Calculated properties

## LaSc3Lu4S12 [Pm]
HSE results
remark: doubtful: it includes the strain energy of another functional's geometry
energy of mixing from LaLuS3 and ScLuS3 in the Pnma structure: 12.56 meV/atom